An O atom (bonded to 1 Ga and 2 Zn; 3.58 Å from the defect) at an O vacancy (charge +2; the missing O was bonded to 2 Ga and 2 Zn; nearest metals Ga at 1.9 Å, Zn at 2.2 Å, Zn at 2.3 Å, Ga at 3.3 Å and Zn at 3.6 Å) in amorphous Ga-Zn oxide (Ga:Zn = 1:1) was studied in LAK on r2SCAN geometries (remark: such values missed their lab check; a learned potential made the glass; includes a lasting rearrangement of the glass), where its ¹⁷O quadrupole coupling constant (C_Q) equals 4.29 MHz.
Within LAK on r2SCAN geometries, an O atom (bonded to 1 In and 2 Ga; to 2 In and 1 Ga without the defect; 3.98 Å from the defect) at interstitial H (charge -1; as a hydroxyl; nearest metals Ga at 2.4 Å, In at 2.7 Å, In at 2.8 Å, Ga at 3.0 Å and Ga at 3.1 Å) in a-InGaO (In:Ga = 1:1) (remark: such values missed their lab check; a learned potential made the glass; it may ionize in a larger cell; metals trap two of the electrons, and in HSE06 such forms are almost never as stable as charge +1) is found to have a ¹⁷O quadrupole coupling constant (C_Q) of 4.26 MHz.